DFT results

crystal; system; theory; remark; ¹⁷O quadrupole coupling constant (C_Q) [MHz]; quadrupolar asymmetry
amorphous In-Ga-O with In:Ga = 2:1; "O atom (neighbours Ga at 1.92 Å (which has 4 O), In at 2.23 Å (6 O), In at 2.27 Å (5 O), In at 2.40 Å (6 O); 2.77 Å from the defect) at an O vacancy holding one H (charge +1; as H on metal; the missing O was bonded to 1 In and 2 Ga; nearest metals Ga at 1.9 Å, Ga at 2.5 Å, In at 2.6 Å, In at 2.9 Å and Ga at 3.6 Å)"; HSE06 on r2SCAN geometries; "such values missed their lab check; a learned potential made the glass; the sign means little, as η is near 1"; -3.10; 0.93